DFT results

InAlP2 (P-4m2), Ge on In's site by DD-RSH-CAM (remark: a lower state may be missing; this method missed its lab check on levels) => emission width at 300 K (hole capture at charge 0) 0.27 eV
zinc-blende CdS (F-43m), Bi on Cd's site by DD-RSH-CAM => emission width at 300 K (electron capture at charge +2) 0.38 eV
InAl3As4 (P-43m), Sn on Al's site, an ordered alloy by hybrid DFT (HSE06) (remark: a lower state may be missing; a charge may not be stable; this method missed its lab check on levels) => emission width at 300 K (hole capture at charge 0) 0.27 eV
ordered Mg0.5Zn0.5O (Pmc2_1, No. 26), Co_Zn, chemically ordered alloy by hybrid DFT (HSE06) (remark: this method missed its lab check on levels) => emission width at 300 K (electron capture at charge +1) 0.70 eV
zinc-blende AlP (F-43m), Ag on Al's site by DD-RSH-CAM => emission width at 300 K (electron capture at charge 0) 0.25 eV
Al3 N4 Y1 (Cm, No. 8), Be_Al, alloy with ordered site occupancy, 2a crystallographic site with 4 adjacent nitrogen atoms, 1.92 Å away on average by hybrid DFT (HSE06) (remark: not checked against measurements) => emission width at 300 K (electron capture at charge 0) 0.58 eV
ordered Mg0.75Cd0.25Te (P-43m, No. 215), Bi_Te, chemically ordered alloy by hybrid DFT (HSE06) (remark: not checked against measurements) => emission width at 300 K (electron capture at charge 0) 0.38 eV
zinc-blende ZnS, Mg_i by DD-RSH-CAM (remark: a lower state may be missing; this method missed its lab check on levels) => emission width at 300 K (hole capture at charge +1) 0.55 eV